Simulation summary

Within DFT (LDA), polar orthorhombic (Pca21) HfO2 with Mg on 6.25% of the cation sites and compensating vacancies on 3.12% of the O sites (stress-free, one quasi-random Hf30Mg2O62 cell, uniform polarization reversal with oxygen crossing the cation planes, through Pbcm) (remark: the same calculation in r2SCAN+rVV10 missed its lab check; real films switch at far lower fields) is found to have a forward intrinsic coercive field (maximum-slope estimate from the switching path) of 23.1 MV/cm and a backward-switching intrinsic Ec, from the steepest gradient of the energy–polarization path of 17.4 MV/cm.
wurtzite Al0.67Sc0.33N with Ti on 6.25% of the cation sites and compensating vacancies on 2.08% of the cation sites (stress-free, one quasi-random Al28Sc16Ti3N48 cell, uniform polarization reversal through the layered hexagonal structure) was studied in DFT-r2SCAN (remark: the same calculation in r2SCAN+rVV10 missed its lab check; real films switch at far lower fields), where its forward intrinsic coercive field (maximum-slope estimate from the switching path) equals 8.2 MV/cm and its backward-switching intrinsic Ec, from the steepest gradient of the energy–polarization path equals 7.7 MV/cm.
Within r2SCAN+rVV10, polar orthorhombic (Pca21) ZrO2 with Ba on 3.12% of the cation sites and compensating vacancies on 1.56% of the O sites ((111) film at +2% biaxial strain, one quasi-random Zr31BaO63 cell, uniform polarization reversal with the polar and spacer layers swapping roles) (remark: this method missed its lab check; real films switch at far lower fields) is found to have a forward intrinsic coercive field (maximum-slope estimate from the switching path) of 6.8 MV/cm and a backward-switching intrinsic Ec, from the steepest gradient of the energy–polarization path of 6.8 MV/cm.
Within DFT (LDA), Ce-alloyed polar Pca2₁ Hf0.5Zr0.5O2 with Ce on 6.25% of cation sites ((001) film at +2% biaxial strain, one quasi-random Hf15Zr15Ce2O64 cell, uniform polarization reversal with the polar and spacer layers swapping roles) (remark: the same calculation in r2SCAN+rVV10 missed its lab check; real films switch at far lower fields) is found to have a forward intrinsic coercive field (maximum-slope estimate from the switching path) of 22.3 MV/cm and a backward-switching intrinsic Ec, from the steepest gradient of the energy–polarization path of 25.3 MV/cm.
Within DFT (LDA), polar orthorhombic (Pca21) ZrO2 with Co on 3.12% of the cation sites and compensating vacancies on 1.56% of the O sites (stress-free, one quasi-random Zr31CoO63 cell, uniform polarization reversal with the polar and spacer layers swapping roles) (remark: the same calculation in r2SCAN+rVV10 missed its lab check; real films switch at far lower fields) is found to have a forward intrinsic coercive field (maximum-slope estimate from the switching path) of 9.0 MV/cm and a backward-switching intrinsic Ec, from the steepest gradient of the energy–polarization path of 6.8 MV/cm.
Within DFT (LDA), polar orthorhombic (Pca21) HfO2 with La on 6.25% of the cation sites and W on 3.12% of the cation sites (stress-free, one quasi-random Hf29La2WO64 cell, uniform polarization reversal with oxygen crossing the cation planes, through Pbcm) (remark: the same calculation in r2SCAN+rVV10 missed its lab check; real films switch at far lower fields) is found to have a forward intrinsic coercive field (maximum-slope estimate from the switching path) of 18.7 MV/cm and a backward-switching intrinsic Ec, from the steepest gradient of the energy–polarization path of 18.3 MV/cm.
the noncentrosymmetric orthorhombic Pca2₁ polymorph of HfO2 ((101) film at +1% biaxial strain, uniform polarization reversal through the tetragonal structure) was studied in DFT-r2SCAN (remark: the same calculation in r2SCAN+rVV10 missed its lab check; real films switch at far lower fields), where its forward intrinsic coercive field (maximum-slope estimate from the switching path) equals 18.4 MV/cm and its backward-switching intrinsic Ec, from the steepest gradient of the energy–polarization path equals 18.2 MV/cm.
Within DFT-PBEsol, polar orthorhombic (Pca21) HfO2 with Ca on 3.12% of the cation sites, compensating vacancies on 1.56% of the O sites and uncompensated vacancies on 1.56% of the O sites (stress-free, one quasi-random Hf31CaO62 cell, uniform polarization reversal with oxygen crossing the cation planes, through Pbcm) (remark: the same calculation in r2SCAN+rVV10 missed its lab check; real films switch at far lower fields) is found to have a forward intrinsic coercive field (maximum-slope estimate from the switching path) of 18.6 MV/cm and a backward-switching intrinsic Ec, from the steepest gradient of the energy–polarization path of 19.1 MV/cm.
Ge-alloyed polar Pca2₁ Hf0.5Zr0.5O2 with Ge on 6.25% of cation sites ((111) film at +2% biaxial strain, one quasi-random Hf15Zr15Ge2O64 cell, uniform polarization reversal with oxygen crossing the cation planes, through Pbcm) was studied in r2SCAN+rVV10 (remark: this method missed its lab check; real films switch at far lower fields), where its forward intrinsic coercive field (maximum-slope estimate from the switching path) equals 20.5 MV/cm and its backward-switching intrinsic Ec, from the steepest gradient of the energy–polarization path equals 17.9 MV/cm.
Within DFT-r2SCAN, Al0.67Sc0.33N (wurtzite), Hf content 6.25% of cation sites, compensating cation vacancies 2.08% of cation sites (stress-free, one quasi-random Al28Sc16Hf3N48 cell, uniform polarization reversal through the layered hexagonal structure) (remark: the same calculation in r2SCAN+rVV10 missed its lab check; real films switch at far lower fields) is found to have a forward intrinsic coercive field (maximum-slope estimate from the switching path) of 11.5 MV/cm and a backward-switching intrinsic Ec, from the steepest gradient of the energy–polarization path of 8.3 MV/cm.
Ti-alloyed polar Pca2₁ Hf0.5Zr0.5O2 with Ti on 6.25% of cation sites ((001) film at +1% biaxial strain, one quasi-random Hf15Zr15Ti2O64 cell, uniform polarization reversal with oxygen crossing the cation planes, through Pbcm) was studied in DFT-r2SCAN (remark: the same calculation in r2SCAN+rVV10 missed its lab check; real films switch at far lower fields), where its forward intrinsic coercive field (maximum-slope estimate from the switching path) equals 15.5 MV/cm and its backward-switching intrinsic Ec, from the steepest gradient of the energy–polarization path equals 15.6 MV/cm.
Ti-alloyed polar Pca2₁ ZrO2 with Ti on 6.25% of cation sites ((001) film at -1% biaxial strain, one quasi-random Zr30Ti2O64 cell, uniform polarization reversal through the tetragonal structure) was studied in r2SCAN+rVV10 (remark: this method missed its lab check; real films switch at far lower fields), where its forward intrinsic coercive field (maximum-slope estimate from the switching path) equals 8.9 MV/cm and its backward-switching intrinsic Ec, from the steepest gradient of the energy–polarization path equals 10.9 MV/cm.
Ge-alloyed polar Pca2₁ Hf0.5Zr0.5O2 with Ge on 9.38% of cation sites (stress-free, one quasi-random Zr15Hf14Ge3O64 cell, uniform polarization reversal with the polar and spacer layers swapping roles) was studied in r2SCAN+rVV10 (remark: this method missed its lab check; another path to the same state is lower; real films switch at far lower fields), where its forward intrinsic coercive field (maximum-slope estimate from the switching path) equals 8.1 MV/cm and its backward-switching intrinsic Ec, from the steepest gradient of the energy–polarization path equals 8.8 MV/cm.
Within DFT-r2SCAN, polar orthorhombic (Pca21) HfO2 with Ce on 6.25% of the cation sites ((111) film at -1% biaxial strain, one quasi-random Hf30Ce2O64 cell, uniform polarization reversal with oxygen crossing the cation planes, through Pbcm) (remark: the same calculation in r2SCAN+rVV10 missed its lab check; real films switch at far lower fields) is found to have a forward intrinsic coercive field (maximum-slope estimate from the switching path) of 18.8 MV/cm and a backward-switching intrinsic Ec, from the steepest gradient of the energy–polarization path of 18.6 MV/cm.
Within DFT-PBEsol, wurtzite AlN with Sc on 37.5% of the cation sites (stress-free, one quasi-random Al30Sc18N48 cell, uniform polarization reversal through the layered hexagonal structure) (remark: the same calculation in r2SCAN+rVV10 missed its lab check; probably an upper bound; real films switch at far lower fields) is found to have a forward intrinsic coercive field (maximum-slope estimate from the switching path) of 6.6 MV/cm and a backward-switching intrinsic Ec, from the steepest gradient of the energy–polarization path of 6.7 MV/cm.
Within DFT (LDA), wurtzite AlN with Lu on 33.3% of the cation sites ((0001) film at +1% biaxial strain, one quasi-random Al32Lu16N48 cell, uniform polarization reversal through the layered hexagonal structure) (remark: the same calculation in r2SCAN+rVV10 missed its lab check; real films switch at far lower fields) is found to have a forward intrinsic coercive field (maximum-slope estimate from the switching path) of 21.5 MV/cm and a backward-switching intrinsic Ec, from the steepest gradient of the energy–polarization path of 21.5 MV/cm.
polar orthorhombic (Pca21) ZrO2 with Ce on 12.5% of the cation sites, with the dopants clustered on neighbouring sites (stress-free, Zr28Ce4O64 cell, uniform polarization reversal with the polar and spacer layers swapping roles) was studied in DFT (LDA) (remark: the same calculation in r2SCAN+rVV10 missed its lab check; real films switch at far lower fields), where its forward intrinsic coercive field (maximum-slope estimate from the switching path) equals 5.7 MV/cm and its backward-switching intrinsic Ec, from the steepest gradient of the energy–polarization path equals 6.6 MV/cm.
polar orthorhombic HfO2 containing Si on 3.12% of cation sites and uncompensated V_O on 1.56% of O sites (stress-free, one quasi-random Hf31SiO63 cell, uniform polarization reversal with oxygen crossing the cation planes, through Pbcm) was studied in DFT-PBEsol (remark: the same calculation in r2SCAN+rVV10 missed its lab check; real films switch at far lower fields), where its forward intrinsic coercive field (maximum-slope estimate from the switching path) equals 18.8 MV/cm and its backward-switching intrinsic Ec, from the steepest gradient of the energy–polarization path equals 19.5 MV/cm.
Within DFT-r2SCAN, GaN (wurtzite), Ca content 4.17% and Si content 4.17% of cation sites (stress-free, one quasi-random Ga44Ca2Si2N48 cell, uniform polarization reversal through the layered hexagonal structure) (remark: the same calculation in r2SCAN+rVV10 missed its lab check; real films switch at far lower fields) is found to have a forward intrinsic coercive field (maximum-slope estimate from the switching path) of 42.0 MV/cm and a backward-switching intrinsic Ec, from the steepest gradient of the energy–polarization path of 42.5 MV/cm.
Hf0.5Zr0.5O2 in the polar orthorhombic Pca2_1 structure with Gd replacing 3.12% and Ga replacing 3.12% of the cations, charge-balanced by vacancies on 1.56% of the O sites (stress-free, one quasi-random Hf15Zr15GdGaO63 cell, uniform polarization reversal with the polar and spacer layers swapping roles) was studied in DFT-PBEsol (remark: the same calculation in r2SCAN+rVV10 missed its lab check; real films switch at far lower fields), where its forward intrinsic coercive field (maximum-slope estimate from the switching path) equals 9.4 MV/cm and its backward-switching intrinsic Ec, from the steepest gradient of the energy–polarization path equals 8.5 MV/cm.
polar orthorhombic (Pca21) Hf0.5Zr0.5O2 with Bi on 12.5% of the cation sites and compensating vacancies on 3.12% of the O sites (stress-free, one quasi-random Hf14Zr14Bi4O62 cell, uniform polarization reversal through the tetragonal structure) was studied in DFT-r2SCAN (remark: the same calculation in r2SCAN+rVV10 missed its lab check; real films switch at far lower fields), where its forward intrinsic coercive field (maximum-slope estimate from the switching path) equals 10.2 MV/cm and its backward-switching intrinsic Ec, from the steepest gradient of the energy–polarization path equals 8.7 MV/cm.
Within DFT (LDA), ZrO2 in the polar orthorhombic Pca2_1 structure with La replacing 6.25% and Ti replacing 3.12% of the cations, charge-balanced by vacancies on 1.56% of the O sites (stress-free, one quasi-random Zr29La2TiO63 cell, uniform polarization reversal through the tetragonal structure) (remark: the same calculation in r2SCAN+rVV10 missed its lab check; real films switch at far lower fields) is found to have a forward intrinsic coercive field (maximum-slope estimate from the switching path) of 8.5 MV/cm and a backward-switching intrinsic Ec, from the steepest gradient of the energy–polarization path of 10.2 MV/cm.
Within DFT-r2SCAN, Al0.75Sc0.25N (wurtzite), Zn content 8.33% and Si content 8.33% of cation sites (stress-free, one quasi-random Al28Sc12Si4Zn4N48 cell, uniform polarization reversal through the layered hexagonal structure) (remark: the same calculation in r2SCAN+rVV10 missed its lab check; real films switch at far lower fields) is found to have a forward intrinsic coercive field (maximum-slope estimate from the switching path) of 20.6 MV/cm and a backward-switching intrinsic Ec, from the steepest gradient of the energy–polarization path of 20.4 MV/cm.
ZrO2 in the polar orthorhombic Pca2_1 structure with La replacing 6.25% and Si replacing 3.12% of the cations, charge-balanced by vacancies on 1.56% of the O sites (stress-free, one quasi-random Zr29La2SiO63 cell, uniform polarization reversal through the tetragonal structure) was studied in DFT-PBEsol (remark: the same calculation in r2SCAN+rVV10 missed its lab check; probably an upper bound; real films switch at far lower fields), where its forward intrinsic coercive field (maximum-slope estimate from the switching path) equals 9.1 MV/cm and its backward-switching intrinsic Ec, from the steepest gradient of the energy–polarization path equals 7.2 MV/cm.
Within DFT (LDA), Al0.75Sc0.25N (wurtzite), Gd content 12.5% of cation sites (stress-free, one quasi-random Al30Sc12Gd6N48 cell, uniform polarization reversal through the layered hexagonal structure) (remark: the same calculation in r2SCAN+rVV10 missed its lab check; real films switch at far lower fields) is found to have a forward intrinsic coercive field (maximum-slope estimate from the switching path) of 12.4 MV/cm and a backward-switching intrinsic Ec, from the steepest gradient of the energy–polarization path of 12.8 MV/cm.
polar Pca2₁ Hf0.5Zr0.5O2 with cation-site Al and anion-site F fractions of 3.12% and 1.56% respectively (stress-free, one quasi-random Zr16Hf15AlO63F cell, uniform polarization reversal with the polar and spacer layers swapping roles) was studied in DFT-r2SCAN (remark: the same calculation in r2SCAN+rVV10 missed its lab check; another path to the same state is lower; real films switch at far lower fields), where its forward intrinsic coercive field (maximum-slope estimate from the switching path) equals 12.4 MV/cm and its backward-switching intrinsic Ec, from the steepest gradient of the energy–polarization path equals 10.3 MV/cm.
polar orthorhombic ZrO2 containing Si on 3.12% of cation sites and uncompensated V_O on 1.56% of O sites (stress-free, one quasi-random Zr31SiO63 cell, uniform polarization reversal through the tetragonal structure) was studied in DFT-r2SCAN (remark: the same calculation in r2SCAN+rVV10 missed its lab check; real films switch at far lower fields), where its forward intrinsic coercive field (maximum-slope estimate from the switching path) equals 5.9 MV/cm and its backward-switching intrinsic Ec, from the steepest gradient of the energy–polarization path equals 5.4 MV/cm.
Within DFT-r2SCAN, polar orthorhombic ZrO2 containing Ge on 3.12% of cation sites and uncompensated V_O on 1.56% of O sites (stress-free, one quasi-random Zr31GeO63 cell, uniform polarization reversal with oxygen crossing the cation planes, through Pbcm) (remark: the same calculation in r2SCAN+rVV10 missed its lab check; real films switch at far lower fields) is found to have a forward intrinsic coercive field (maximum-slope estimate from the switching path) of 13.7 MV/cm and a backward-switching intrinsic Ec, from the steepest gradient of the energy–polarization path of 13.7 MV/cm.
GaN (wurtzite), Er content 33.3% of cation sites (stress-free, one quasi-random Ga32Er16N48 cell, uniform polarization reversal through the layered hexagonal structure) was studied in r2SCAN+rVV10 (remark: this method missed its lab check; real films switch at far lower fields), where its forward intrinsic coercive field (maximum-slope estimate from the switching path) equals 22.9 MV/cm and its backward-switching intrinsic Ec, from the steepest gradient of the energy–polarization path equals 23.0 MV/cm.
w-ZnO ((0001) film at +2% biaxial strain, uniform polarization reversal through the layered hexagonal structure) was studied in DFT-PBEsol (remark: the same calculation in r2SCAN+rVV10 missed its lab check; real films switch at far lower fields), where its forward intrinsic coercive field (maximum-slope estimate from the switching path) equals 19.2 MV/cm and its backward-switching intrinsic Ec, from the steepest gradient of the energy–polarization path equals 19.1 MV/cm.
polar orthorhombic (Pca21) HfO2 with Ba on 3.12% of the cation sites and compensating vacancies on 1.56% of the O sites ((001) film at 0% biaxial strain, one quasi-random Hf31BaO63 cell, uniform polarization reversal with the polar and spacer layers swapping roles) was studied in DFT-PBEsol (remark: the same calculation in r2SCAN+rVV10 missed its lab check; real films switch at far lower fields), where its forward intrinsic coercive field (maximum-slope estimate from the switching path) equals 16.5 MV/cm and its backward-switching intrinsic Ec, from the steepest gradient of the energy–polarization path equals 11.4 MV/cm.
polar orthorhombic (Pca21) Hf0.5Zr0.5O2 with Y on 6.25% of the cation sites and compensating vacancies on 1.56% of the O sites ((111) film at +3% biaxial strain, one quasi-random Hf15Zr15Y2O63 cell, uniform polarization reversal through the tetragonal structure) was studied in DFT-r2SCAN (remark: the same calculation in r2SCAN+rVV10 missed its lab check; the tetragonal structure is distorted; real films switch at far lower fields), where its forward intrinsic coercive field (maximum-slope estimate from the switching path) equals 21.6 MV/cm and its backward-switching intrinsic Ec, from the steepest gradient of the energy–polarization path equals 6.5 MV/cm.